Computed values

Within r²SCAN ΔSCF on r²SCAN+rVV10 geometries, a surface O atom (bonded to H and Si, and to Fe of the adsorbate; level with the adsorbate-free surface's top heavy atom) beside the adsorbed product of the step O-Fe(C5H5)* + HCOOH → O-Fe(O2CH)* + CpH (earlier: FeCp2 binds at O-H and loses Cp as CpH) on (101) face of alpha-cristobalite SiO₂ carrying 4.9 hydroxyls per square nanometre as single silanols (at a coverage of 0.61/nm²) (remark: its lab check passed, but had no case like this; the product may have lower forms) is found to have an initial-state O 1s chemical shift referenced to the substrate signal of 1.31 eV.

An O atom (bonded to 3 Zr at 2.05 to 2.11 Å; 2.3 Å from the defect's centre; 1.6 Å into the amorphous ZrO2 from the interface) at an O vacancy (charge -1; spin moment 1 μB; 1.9 Å into the amorphous ZrO2 from the interface) in a stack of amorphous Al₂O₃ capped with amorphous ZrO₂ was studied in PBEsol ΔSCF on HSE06 geometries (remark: atoms' shifts narrowly missed their lab check; one small model of the interface), where its initial-state contribution to the O 1s core-level shift relative to the mean line position inside defect-free amorphous ZrO₂ equals 0.02 eV and its ΔBE(O 1s), final-state component, w.r.t. avg. BE inside defect-free a-ZrO₂ equals 0.02 eV.

Within r²SCAN ΔSCF on r²SCAN+rVV10 geometries, an O atom (bonded to C and Si, and to Cu of the surface; one of 2 alike) of intact adsorbed SiMe2(OMe)2 on bare Cu(111) (coverage 1.14 per nm²) (remark: not checked against measurements) is found to have an initial-state part of the O 1s shift (relative to O bonded to C and Si in gaseous SiMe2(OMe)2, after adding the adsorbate-free surface's work function) of 2.23 eV.

An O atom (bonded to 1 Zn at 1.91 Å and 2 In at 2.10 to 2.23 Å; 2.7 Å from the defect's centre; 1.5 Å into the amorphous InGaZnO4 from the interface) at Cu on Ga's site with added H (charge 0; spin moment 1 μB; 3.6 Å into the amorphous InGaZnO4 from the interface) in a stack of SiO₂ on InGaZnO₄ (both amorphous, model 2) was studied in PBEsol ΔSCF on HSE06 geometries (remark: atoms' shifts narrowly missed their lab check; one small model of the interface; a lower structure may be missing), where its O 1s chemical shift due to initial-state effects, relative to the same atom in the defect-free system equals -0.26 eV and its screening part of the defect-induced O 1s core-level shift (same atom, with vs. without the defect) equals -0.35 eV.